Calculated properties

We ran r2SCAN on Mo3N2 [P63/mmc] and found that its formation energy is -0.43 eV/atom.

We ran r²SCAN+rVV10 on InNa₅P₆O₁₈ [P1] and found that its formation energy is -2.33 eV/atom.